Calculated properties

## LaPtSb (F-43m)
r2SCAN results
bulk modulus: 92 GPa

## Li2MnF4 (P4122)
r²SCAN+U results
remark: without LO-TO splitting
highest zone-center phonon: 526 cm-1